| formula | system | theory | remark | largest opening diameter after removal of the most weakly bound molecule [Å] | fractional coverage based on van der Waals radii | largest gap diameter [Å] | average elevation of the molecules' outermost atoms above the surface [Å] |
|---|---|---|---|---|---|---|---|
| wurtzite CoO(0001) with 5.7 bridging OH per nm² (a model of cobalt's native oxide) | full inhibitor layer of bis(dimethylamino)dimethylsilane (bound by SiMe2(NMe2)2 + H* → SiC4H12N* + C2H7N), 1.40 nm² cell, 2.8 molecules per nm² | r2SCAN+rVV10 | this form may be reached only by further steps | 3.9 | 0.99 | 0.4 | 4.3 |